Simulation summary

| Compound | Symmetry | Method | Remark | ΔH$_{mix}$ relative to Rb$_{2}$Sb$_{2}$SSe$_{3}$ (P1) and Rb$_{2}$Sb$_{2}$STe$_{3}$ (P1) [meV/atom] |
|---|---|---|---|---|
| triclinic Rb$_{2}$Sb$_{2}$STe$_{2}$Se | No. 1 | PBEsol | doubtful: the cell and its end members may not have kept one structure | 13.30 |